According to HSE06 hybrid DFT, Cs2AcPaS4 (space group P2/m) has a computed bandgap energy of 0.00 eV.
According to r2SCAN+rVV10, La7GaBi2N2 (space group I4/mmm) has a plasma frequency ωp of 2.89 eV, an RMS Fermi velocity of 3.73 ×10⁵ m/s, a product of electrical resistivity ρ and carrier mean free path λ of 22.8 ×10⁻¹⁶ Ω m², a plasma frequency along the direction where it is lowest of 1.55 eV, a maximum Drude plasma frequency of 3.37 eV and a resistivity scaling figure of merit ρλ for the best axis of 17.2 ×10⁻¹⁶ Ω m².